DFT results

Q: What does hybrid DFT (HSE06) give for Heusler NbCo2Al [Fm-3m, #225] (ε_biax = +1.6% in the (001) plane)?
A: The computed energy gap is 0.00 eV.

Task: estimate the DFT (r2SCAN) result for LaMo2Ge2C [P4/mmm].
Answer: computed energy gap 0.00 eV

Task: estimate the B3PW91 result for Na4BaAs2 [R-3m].
Answer: computed energy gap 1.49 eV

Task: estimate the hybrid DFT (HSE06) result for Pb3CdSn2Se6 [Amm2, #38] (remark: doubtful).
Answer: computed energy gap 0.58 eV